Calculated properties

Within r2SCAN, an In atom (bonded to 6 O; 3.23 Å from the defect) at an O vacancy holding two H (charge 0; as two H on metals; the missing O was bonded to 4 In; nearest metals In at 2.2 Å, In at 2.2 Å, In at 2.2 Å, In at 2.4 Å and In at 3.7 Å) in amorphous indium gallium oxide with an atomic In:Ga ratio of 3:1 (remark: such values missed their lab check, which had only other elements; a learned potential made the glass) is found to have a quadrupole coupling C_Q of ¹¹⁵In of -194 MHz and a field-gradient asymmetry η of 0.44.

Within r2SCAN on r2SCAN+rVV10 geometries, an O atom (in a molecule with no bond to the surface; bonded to C; accepting 2 H bonds from O) of intact adsorbed benzaldehyde on Si(100)-(2×1), with one OH and one H on each dimer, and every OH on the same side of the row (coverage 0.85 per nm²) (remark: the surface is metastable, as it has a lower form; at best metastable, as a reacted form is lower) is found to have a Bader charge of O (ground state) of -1.18 e.

Sc on Hf's site next to a vacancy of O in HfZrO4 (space group Pc) (an ordered alloy, in its lowest form at each charge) was studied in r2SCAN (remark: not checked against measurements), where its relaxation volume (charge 0) equals -0.3 Å³.

Within PBE0-D3(BJ) on r2SCAN+rVV10 geometries, the reaction Nb-O + HCl → Nb-Cl + H-O of one molecule with one Nb-O bond in non-crystalline Nb2O5 (single site chosen for a low-energy product: bond length 1.87 Å, Nb under attack with 5 O neighbors, departing O with 2 Nb neighbors and a bond angle of 111°) (remark: a learned potential made the glass; the molecule splits at another bond first; the attacked bond doesn't fully break) is found to have a calculated gap of the cell at Γ (in the product) of 4.67 eV.

Within RPBE//rev-vdW-DF2, the reaction Ru(cymene)(tmm)* → Ru(cymene)* + tmm* on Ru(0001) precovered with 7.5 NH per nm² (1.59 nm² cell, cymene: p-cymene, tmm: trimethylenemethane) (remark: the layer has a lower arrangement that the search missed; the layer rearranges into a lower form than its reference; the clean surface's value is doubtful; only an estimate, as no saddle converged; it binds differently on the clean surface) is found to have an energy of the transition state less that on the clean surface, both relative to the gas of 2.05 eV.

Within RPBE//rev-vdW-DF2, the reaction Ta(NH2)Cp(CO)3* → TaCp(CO)3* + NH2* on N-terminated ε-TaN(10-11) (remark: this method puts whole depositions too far uphill) is found to have a reaction energy (each species adsorbed separately) of -1.77 eV.

Within ωB97M-V/C-PCM//B3LYP-D4, the aqueous oxidation of the Si-As bond of SiH2(OH)-AsH2 (a cluster model of arsenic-doped silicon) by H2O2 with HCl (3 further explicit waters, etchant at 1 mol/L, its parts already together, multistep oxidation) (remark: this method missed its lab check) is found to have a Gibbs energy of the reactant complex relative to the separated reactants (25 °C) of 26.8 kJ/mol, a Gibbs energy of the first intermediate relative to the separated reactants (adduct, 25 °C) of 34.9 kJ/mol, a Gibbs energy of the second transition state relative to the separated reactants (H transfer, 25 °C) of 41.3 kJ/mol, a Gibbs energy of the second intermediate relative to the separated reactants (adduct, 25 °C) of 43.4 kJ/mol, a Gibbs energy of the third transition state relative to the separated reactants (As-O forms, Si-As breaks, O-O breaks and H transfer, 25 °C) of 83.3 kJ/mol and a Gibbs energy of the product complex relative to the separated reactants (25 °C) of -375.7 kJ/mol.

Within HSE06 on r2SCAN+rVV10 geometries, a 180° domain wall on the (010) plane of Pca2_1 HfO2 (reversed tetragonal pattern, in-register polar layers, locally Pbca, under +2% biaxial strain across the polar axis) (remark: not checked against measurements) is found to have a wall energy of 34 mJ/m².

Within ωB97M-V//r2SCAN+rVV10, the reaction Sn(NMe3)* + 4 F* → Sn vacancy + SnF4(NMe3)(g) at a top Sn atom (originally bonded to 5 O and 1 F) on rutile-structured SnO2(110) after surface fluorination to 9.3 F/nm² (1.29 nm² supercell) (remark: not checked against measurements; a state may be metastable; sensitive to the slab's thickness) is found to have a desorption energy of the etch product of 4.90 eV.

Within TASK, H at an interstitial site near the interface between the MoS2 monolayer and its amorphous SiO2 overlayer (0.4 Å on the monolayer MoS2 side of interface 2, bonded to 1 oxygen at charge +1 but to 1 sulfur at charge -1) (remark: one site in one model; shallow levels aren't counted; includes a wider rearrangement of the stack) is found to have a stable charge with the Fermi level at the VBM of monolayer MoS2 of 1 e and a stable charge with the Fermi level at the CBM of monolayer MoS2 of 0.00 e.

A surface Ru atom (bonded to 6 Al and 4 Ru, and to Ru of the adsorbate; 0.1 Å above the adsorbate-free surface's top heavy atom; Ru-Al 2.56 to 2.66 Å, Ru-Ru 2.97 to 3.07 Å, Ru-adsorbate Ru 2.35 Å) beside intact adsorbed (benzene)(1,3-cyclohexadiene)ruthenium on clean RuAl(110) (adsorbed at an areal density of 1.00/nm²) was studied in r2SCAN ΔSCF on r2SCAN+rVV10 geometries (remark: its lab check passed, but had no case like this; partly dissociated, with a bond stretched by over 18%; its calibration, in a metal, may not carry over; at best metastable, as a reacted form is lower), where its core-level Ru 3d5/2 binding energy (from the Fermi level, calibrated to one measured line) equals 279.08 eV.

Ru24Ta36C40 (amorphous) (melt-quench model, fixed atomic positions) was studied in r2SCAN + Kubo-Greenwood on PBEsol geometries (remark: this method missed its lab check on glasses; some light atoms bonded to each other; one sample is partly crystalline; a learned potential made the glass), where its residual resistivity equals 213 μΩ cm.